First-principles data

Cs4SiS4 (P42/nmc)
functional: r2SCAN+rVV10
mean atomic volume: 34.9 Å^3/atom

FrRbAu4P2 (I-4m2)
functional: HSE06 hybrid DFT
calculated bandgap energy: 1.58 eV

RhPtAg (P4/nmm)
functional: r2SCAN meta-GGA
electric field gradient (EFG) V_zz at rhodium nuclei: -1.92 ×10²¹ V/m²
Rh-site field-gradient asymmetry parameter: 0.00
electric field gradient (EFG) V_zz at silver nuclei: -0.62 ×10²¹ V/m²
Ag-site field-gradient asymmetry parameter: 0.00

SrCoN3 (Cmcm)
functional: r2SCAN meta-GGA
NN N–N separation: 1.20 Å
first-neighbor distance r(Co–N): 1.79 Å
first-neighbor distance r(Sr–N): 2.71 Å

YFeCo2 (R-3m)
functional: r2SCAN meta-GGA
electron occupation of the 4d subshell per yttrium atom: 2.3
occupied Y 4d band center relative to the Fermi level: -2.39 eV
electron occupation of the 3d subshell per iron atom: 6.7
occupied Fe 3d band center relative to the Fermi level: -2.84 eV
electron occupation of the 3d subshell per cobalt atom: 7.8
occupied Co 3d band center relative to the Fermi level: -2.31 eV

BaCrSe2F (P21/m)
functional: r2SCAN meta-GGA
electron effective mass m*: 0.97 m₀

Ca2PaPuAs4 (P2/m)
functional: HSE06 hybrid DFT
calculated bandgap energy: 0.09 eV

CaPdAgIn (F-43m)
functional: r2SCAN meta-GGA
E_form: -0.49 eV/atom

NiCoP2O7 (C2)
functional: r2SCAN+U shifted to the HSE06 gap
zero-frequency electronic refractive index: 1.73
high-frequency dielectric constant: 3.00
RI at 589 nm: 1.75
birefringence in the long-wavelength limit: 0.025
589 nm birefringence: 0.026
reciprocal dispersive power: 58

K2NiZr2F12·6H2O (P21/c)
functional: r2SCAN+U
shear modulus: 11.2 GPa
tensile modulus: 29.8 GPa
Poisson ratio: 0.33
density: 2.83 g/cm³
inverse volume compressibility: 26.9 GPa
Ranganathan–Ostoja-Starzewski anisotropy index: 1.4

LaYSc2Se4 (P2/m)
functional: r2SCAN meta-GGA
interband ε_2 at 3 eV: 1.3
interband ε_2 at 5 eV: 7.5

Rb3H2(BH4) (Cmc21)
functional: r2SCAN meta-GGA
electron DOS effective mass: 2.1 m₀
conduction band effective density of states N_c at 300 K: 7.5e+19 cm^-3
gap to the next-higher conduction band: 0.32 eV
hole effective mass m_h*: 4.1 m₀
hole density-of-states effective mass: 4.8 m₀
effective density of states at the valence band edge at 300 K: 2.7e+20 cm^-3